{"compound": "(11-20)-oriented rhombohedral CdTe2Zn surface", "space_group": "R3m, #160", "system": "4.5 Å film", "method": "PBE0@PBE", "calculated bandgap energy [eV]": 3.6}